At the optB88-vdW//r2SCAN+rVV10 level, bis(cyclopentadienyl)dimethylhafnium adsorbed on a full inhibitor layer of butanethiol (bound by BuSH → C4H9S* + ½ H2; 6.1 per nm²), less one molecule per cell, on clean Cu(111) surface (1.48 nm² cell) (remark: not checked against measurements) shows an energy change on adsorption of the intact molecule (negative if bound) of -0.80 eV. According to transition-state theory on r2SCAN+rVV10, the reaction Hf(NMe2)4 → C8H23HfN4* + H* (by C-H scission; Hf(NMe2)4 = tetrakis(dimethylamido)hafnium) at a full inhibitor layer of (3-aminopropyl)triethoxysilane (bound by APTES → SiC7H18NO2* + C2H5O*; 1.3 per nm²) on bare W(110) (1.48 nm² cell, gas at 10 Pa) (remark: not checked against measurements; a product has no bond to the surface, and might desorb; assumes that the H is carried off; the reference layer relaxed to a lower form; with estimated vibrations) has a log10 of the net turnover frequency in s⁻¹ at 150 °C, neglecting competing reactions of -17.3, a log10 of the net turnover frequency in s⁻¹ at 250 °C, neglecting competing reactions of -15.3 and a log10 of the net turnover frequency in s⁻¹ at 350 °C, neglecting competing reactions of -13.9. According to HSE06-D3(BJ)//r2SCAN+rVV10, bis(acetylacetonato)dioxomolybdenum adsorbed on a full inhibitor layer of (dimethylamino)trimethylsilane (bound by SiMe3(NMe2) + H* → SiC3H9* + C2H7N; 2.7 per nm²), less one molecule per cell, on amorphous Al2O3 with 7.2 OH per nm² (1.11 nm² cell) (remark: not checked against measurements; crowded by its periodic images; one patch of a glass that a learned potential made; the slab has a lower form) has an energy change on adsorption of the intact molecule (negative if bound) of -1.64 eV. According to rev-vdW-DF2//r2SCAN+rVV10, the reaction Mo(MeCp)(CO)2(NO) → Mo(MeCp)(CO)(NO)* + CO (Mo(MeCp)(CO)2(NO) = dicarbonyl(methylcyclopentadienyl)(nitrosyl)molybdenum) on a-Ta2O5 with a surface OH coverage of 4.7 per nm² (1.27 nm² cell) (remark: r2SCAN+rVV10 missed its lab check on barriers; one patch of a glass that a learned potential made; other bonds change too; the slab has a lower form) has an activation energy from the adsorbed state of 1.48 eV and an apparent activation energy relative to the separated reactants of 0.38 eV.